First-principles data

| compound | case | theory | remark | result |
|---|---|---|---|---|
| a-Ga-Zn-O (cation ratio Ga:Zn = 5:1) | O atom (bonded to 3 Ga at 1.84 to 2.07 Å), defect-free quenched configuration #7 | r2SCAN | such values missed their lab check; a learned potential made the glass | C_Q(¹⁷O) 5.16 MHz; asymmetry parameter η of the electric field gradient tensor 0.19 |
| amorphous-phase Ga2O3 | O atom (neighbours Ga at 1.82 Å (which has 4 O), Ga at 1.94 Å (5 O), Ga at 1.98 Å (6 O); 2.28 Å from the defect) at an O vacancy (charge +2; the missing O was bonded to 3 Ga; nearest metals Ga at 2.1 Å, Ga at 2.1 Å, Ga at 2.2 Å, Ga at 3.1 Å and Ga at 3.1 Å), smeared by 1 eV, energy axis anchored to the peak position measured for ZnO | r2SCAN with half a core hole | not checked against measurements; a learned potential made the glass | X-ray absorption cross-section σ at O K-edge peak 1 of 3 1.10 Mb; O K-edge XAS peak cross-section (peak 2 of 3) 1.07 Mb; O K-edge absorption cross section at the 3rd of 3 peaks 0.93 Mb |
| bare monoclinic WO3(001) | ordered monolayer of the thiol C6HF5S (R-SH → RS* + H*, R = pentafluorophenyl, H* on a surface anion), 1.84 molecules per nm², 1 per cell | BEEF-vdW on rev-vdW-DF2 geometries | this kind of calculation missed its lab check; such changes were mostly too negative; protons moved, so the layer isn't quite the equation's product | surface-dipole contribution to the work function change on coating (vacuum-level step, no band bending) -0.40 eV |
| Nb at the Mo(110)/TaN(0001) coincidence interface with N-terminated WC-type TaN | A = 1.05 nm² per solute, coincidence lattice of 15:14 surface meshes, azimuthal rotation 0.4°, TaN strained by 1.4% and -0.7% | r2SCAN | not checked against measurements; an idealized interface, with no sites tried inside the TaN; the fracture surfaces are metastable | free-surface segregation energy in molybdenum, solute on the Mo fracture surface, referenced to a bulk substitutional site (negative if bound) -0.22 eV |
| an O vacancy in amorphous In-Y oxide (In:Y = 5:1) | Fermi level at the conduction band minimum, against ½O2 | DD-PBE0 | a learned potential made the glass; not checked against measurements; some of its traps are shallow in r2SCAN, and may ionise in a larger cell; at some sites another trap is over 1 eV lower | σ of the defect formation energy E^f over all sampled sites for q = 0 1.01 eV |
| monoclinic HfO2 | substitutional Zr impurity at the Hf site adjacent to a substitutional Ti impurity at the Hf site, charge 0, atom: Zr with 7 O at 2.05 to 2.26 Å, part of the defect | HSE06 ΔSCF on r2SCAN geometries | such values missed their lab check, which had only other elements | Zr 3d XPS chemical shift vs. Zr on the Hf site (q = 0) 0.06 eV |
| the reaction Ti(N(CH3)2)3(Cp)* → Ti(cyclo[CCHCHCHCH])(N(CH3)2)3* + H* on Si-terminated C54-TiSi2(111) precovered with 8.8 Si per nm² | 1.82 nm² cell | rev-vdW-DF2 | this method missed its lab check on clean surfaces' barriers; the search may have missed a lower arrangement of the layer; the barrier may be too low, as DFT didn't follow the whole path | E_a from the adsorbed reactant 1.13 eV; transition-state energy relative to the gas-phase reactant -0.35 eV |
| reaction cyclo[CH2CH2CHCHCH2CHCHCH]* → cyclo[CH2CHCHCH2CHCHCHCH]* + H* on Al/Cu-terminated θ-CuAl2(101) | - | harmonic transition-state theory on r2SCAN+rVV10//rev-vdW-DF2 | the same calculation in rev-vdW-DF2 missed its lab check on barriers; the surface itself rearranges | log10 of the reverse rate constant in s⁻¹ at 300 °C, per site at unit coverages 6.3 |
| wurtzite-type GaN with strontium substituted on 25% and silicon on 25% of the cation sites | unstressed, disorder represented by a single Ga24Sr12Si12N48 quasirandom cell | PBEsol | not checked against measurements; functionals disagree widely | kt2 (electromechanical coupling) 1.0 % |
| elementary step HCOOH* → COOH* + H* on O-covered Ru(10-15) with 8.9 preadsorbed O atoms per nm² | A = 1.35 nm² | r2SCAN+rVV10//rev-vdW-DF2 | not checked against measurements; the search may have missed a lower arrangement of the layer | reaction energy for separately adsorbed reactants and products 0.26 eV |
| bare (10-10) surface of AlN | ordered monolayer of C6H6O (R-OH → RO* + H*, R = phenyl, H* on a surface anion), areal density 3.24 nm⁻², 1-molecule supercell | BEEF-vdW on rev-vdW-DF2 geometries | this kind of calculation missed its lab check; such changes were mostly too negative | surface-dipole contribution to the work function change on coating (vacuum-level step, no band bending) -0.75 eV |
| Cl2 on the (111) face of fluorinated bixbyite Y2O3 with 3.1 bridging F/nm² | coverage 0.52 per nm², reacted: split into Cl (on Y) and Cl (on O), 1 Cl-Cl bond opened | ωB97M-V//r2SCAN+rVV10 | not checked against measurements; other products may be lower | energy change on reactive adsorption of the gas-phase molecule (negative if exothermic) -2.16 eV |